DFT results

low-density amorphous structure of InGaZnO₄ at 4.75 grams per cubic centimetre, Zn atom (bonded to 4 O; 3.82 Å from the defect) at interstitial H (charge -1; as H on metal; nearest metals In at 1.8 Å, Ga at 3.0 Å, Ga at 3.0 Å, In at 3.0 Å and Zn at 3.1 Å); DFT-r2SCAN (remark: not checked against measurements; a learned potential made the glass; usually not the lowest form at this charge; without the cell's charged background, about 0.2 eV higher per unit of positive charge; with the core hole its sign may differ); initial-state Zn 1s core-level binding energy shift relative to the Zn average in the defect-free film 0.30 eV; initial-state Zn 1s core-level shift (CLS) from the same atom's binding energy in the pristine structure 0.01 eV